DFT results

PBEsol (partly with r²SCAN force constants) + T-matrix and Boltzmann transport run on zinc-blende CSi, Cd_C, charge +4, defect conc. 1E20 cm-3, w/o free-carrier scattering (remark: the same calculation in r2SCAN missed its lab check on dopants that give free carriers; the defect's scattering is probably a little low; from a small supercell, whose images affect the defect strongly) finished: 200 K lattice thermal conductivity = 183 W m-1 K-1, 400 K lattice thermal conductivity = 126 W m-1 K-1, 600 K lattice thermal conductivity = 95.4 W m-1 K-1
r²SCAN + T-matrix and Boltzmann transport run on Si, N_i, charge +1, defect conc. 1E20 cm-3, w/o free-carrier scattering (remark: this method missed its lab check on dopants that give free carriers; rough, as an atom is too loosely held to be harmonic) finished: 200 K lattice thermal conductivity = 99.9 W m-1 K-1, 400 K lattice thermal conductivity = 57.0 W m-1 K-1, 600 K lattice thermal conductivity = 41.1 W m-1 K-1